Computed values

Within PBEsol, V2O3 (C2/m) is found to have a formation enthalpy of -2.36 eV/atom. In experiments on V2O3 (R-3c), the formation enthalpy is -1226.7 kJ/mol. Within PBEsol, Mg5Zn (P4/mmm) is found to have a calculated Eg of 0.00 eV. Within HSEsol+SOC, the LaIr2In2 (100) surface (I4/mmm) (thickness t = 4.3 Å) (remark: doubtful: it includes the strain energy of another functional's geometry) is found to have a surface energy γ of 1.21 J m-2. Within r²SCAN+rVV10, Mn2CoAl (F-43m) (remark: doubtful: the run may have ended in a false, metastable or unconverged electronic or spin state) is found to have a maximum local spin moment of 3.656 μ_B. Within r2SCAN, In-site Pb (12-fold site) in LaAuIn5 (P4/mmm) (1/20 substitution) is found to have an a-axis lattice constant of 4.838 Å, a unit cell dimension c of 7.719 Å, an average bond length at the dopant site (12 nearest neighbors) of 3.407 Å and a volume change per atom of 0.702 %. Mg3LuSc2N3O3 (C2/m) was studied in HSE06, where its formation enthalpy equals -2.31 eV/atom. Within HSE06, a neutral vacancy on the W sublattice in Ta2WSi2 (P4/mbm) (30 atoms/cell) is found to have a DOS within ~0.4 eV of EF of 0.421 states/eV per atom. Within r²SCAN+rVV10, Cu-site Zn (next to 3 Au, 5 In and 6 Ni) in Ni5AuCu2In4 (P3m1) (1/6 substitution) is found to have a substitution energy of -0.16 eV. Within HSE06, Sb substituting for P in CdSiP2 (I-42d) (1 in 16) is found to have a calculated maximum gap around the Fermi energy of 1.876 eV and a calculated highest occupied to lowest unoccupied eigenvalue gap of 1.876 eV. In the lab, undoped CdSiP2 (chalcopyrite, I-42d) shows a band gap of 2.2 eV (0 K). Mo-site Bi (site 2 of 3) in WMo3S7Te (Pm) (1/12 substitution) was studied in N12 (remark: doubtful: it includes the strain energy of another functional's geometry), where its substitution energy equals 6.03 eV. the CaCuBi (010) surface (Pnma) (thickness t = 6.9 Å) was studied in PBEsol+D3(BJ) (remark: doubtful: it includes the strain energy of another functional's geometry), where its surface energy γ equals 1.33 J m-2. the Ti2TaW2Mo4 (100) surface (C2/m) (thickness t = 19.1 Å) was studied in rVV10, where its DOS within ~0.2 eV of EF equals 0.855 states/eV per atom.